* O4RhTa (#13), (001) surface, 5.1 Å thick: r2SCAN+rVV10 surface energy 1.90 J/m2
* MoRh2 (#62), (100) surface, 9.4 Å thick: DFT-r2SCAN surface energy 2.78 J/m2
* Sc3Cu4Si2 (P-62m), (10-10) surface, 21.9 Å film: DFT-HSE06 (remark: doubtful: it includes the strain energy of another functional's geometry) surface energy 1.89 J/m2
* AgHS (#40), (110) surface, 10.8 Å thick: PET-MAD-S 1.6 (machine-learned potential) surface energy 0.16 J/m2
* Au6CrPd5 (#71), (001) surface, 17.9 Å thick: DFT-PBEsol (remark: not the ground state) surface energy 1.53 J/m2
* B2PbSe4 (#97), (100) surface, 11.1 Å thick: DFT-HSE06 surface energy 0.19 J/m2
* AsBa2 (#225), (110) surface, 16.4 Å thick: WC (remark: doubtful: it includes the strain energy of another functional's geometry) surface energy 0.48 J/m2
* CaCu2Si (#166), (10-10) surface, 7.1 Å thick: DFT-PBEsol surface energy 1.45 J/m2
* Al2As3B (#44), (010) surface, 17.1 Å thick: DFT (LDA) (remark: doubtful: it includes the strain energy of another functional's geometry) surface energy 1.17 J/m2
* CdZn3S2Te2 (P3m1), (11-20) surface, 10.3 Å film: DFT-r2SCAN surface energy 0.27 J/m2
* CaAl2Se4 (I422), (100) surface, 3.7 Å film: PET-MAD-S 1.6 (machine-learned potential) surface energy 0.23 J/m2
* In3Al2NP4 (Cm), (010) surface, 3.9 Å film: r2SCAN+rVV10 surface energy 0.78 J/m2
* AlCuPtZr (#216), (110) surface, 8.9 Å thick: DFT-PBEsol surface energy 1.79 J/m2
* BaCu2Si2Sr (#164), (11-20) surface, 4.1 Å thick: DFT-HSE06 (remark: doubtful: it includes the strain energy of another functional's geometry) surface energy 0.81 J/m2
* NiSn2 (Pnma), (010) surface, 4.0 Å film: PET-OMat-S (machine-learned potential) surface energy 0.74 J/m2
* BaGe2Sn2 (#139), (100) surface, 4.9 Å thick: HSEsol (remark: doubtful: it includes the strain energy of another functional's geometry) surface energy 0.46 J/m2
* NSc6Sn2 (#225), (111) surface, 10.3 Å thick: HSE12 (remark: doubtful: it includes the strain energy of another functional's geometry) surface energy 1.08 J/m2
* AsGaMg (#5), (001) surface, 15.0 Å thick: WC (remark: doubtful: it includes the strain energy of another functional's geometry) surface energy 0.42 J/m2
* Sc4S5Se (C2/m), (010) surface, 3.7 Å film: DFT-r2SCAN surface energy 0.65 J/m2
* Ag4La5Sn (#123), (101) surface, 14.6 Å thick: DFT-HSE06 (remark: doubtful: it includes the strain energy of another functional's geometry) surface energy 0.91 J/m2
* CoPtCuAl5 (P4mm), (110) surface, 4.0 Å film: r2SCAN+rVV10 (remark: doubtful: it includes the strain energy of another functional's geometry) surface energy 1.68 J/m2
* Cu4HfZn4 (#139), (100) surface, 8.4 Å thick: DFT-PBEsol surface energy 1.63 J/m2
* Cr2Ga4Sc (#139), (101) surface, 11.8 Å thick: MACE-MPA-0 (machine-learned potential) surface energy 1.17 J/m2
* ordered Cd0.6Zn0.4S (#5), (100) surface, 17.9 Å thick: PET-OMat-S+D3(BJ) (machine-learned potential) surface energy 0.97 J/m2
* Cu2SnTe3 (#44), (010) surface, 6.4 Å thick: r2SCAN+SOC surface energy 0.31 J/m2
* NaMoF6 (Fm-3m), (001) surface, 12.5 Å film: DFT-r2SCAN (remark: doubtful: the run may have ended in a false, metastable or unconverged electronic or spin state) surface energy 0.01 J/m2
* Y4Ag3Zn (P4/mmm), (110) surface, 10.1 Å film: r2SCAN+D3(BJ) (remark: doubtful: it includes the strain energy of another functional's geometry) surface energy 1.31 J/m2
* PtSbSr (#187), (11-20) surface, 4.5 Å thick: DFT-PBEsol surface energy 0.79 J/m2
* F6SrZn2 (#12), (010) surface, 8.0 Å thick: HISS (remark: doubtful: it includes the strain energy of another functional's geometry) surface energy 0.44 J/m2
* MgPbS3Sn (#156), (11-20) surface, 7.9 Å thick: DFT-PBEsol surface energy 0.35 J/m2
* Bi2HfMgPt2 (#122), (110) surface, 4.6 Å thick: PET-OMat-S (machine-learned potential) surface energy 0.83 J/m2
* CaCo4Ge4La (#123), (101) surface, 14.8 Å thick: PET-OMat-S (machine-learned potential) surface energy 1.31 J/m2